- gas-phase dissociative electron attachment e⁻ + SeH(OMe) → SeH + OCH3⁻: B2GP-PLYP-D3(BJ)//ωB97X-D3(BJ) (remark: not checked against measurements) 0 K thermochemical limit for the reaction 0.61 eV
- HfZrO4 (Pc, monoclinic), C_O-F_O, polar orthorhombic phase, Hf and Zr in alternate (001) planes, charge +1, on the O site with 2 Zr at 2.04 to 2.16 Å and 1 Hf at 2.13 Å and the O site with 2 Hf at 2.04 to 2.13 Å and 1 Zr at 2.17 Å, atom: C with 1 O at 1.60 Å, 2 Zr at 2.15 to 2.17 Å and 2 Hf at 2.28 to 2.77 Å, part of the defect: r²SCAN ΔSCF (remark: such values missed their lab check) C 1s XPS chemical shift vs. C on the O site (q = -2) 2.75 eV, C 1s initial-state CLS vs. C_O (q = -2) 2.51 eV, final-state screening term in ΔE_B(C 1s) relative to C_O(q = -2) 0.24 eV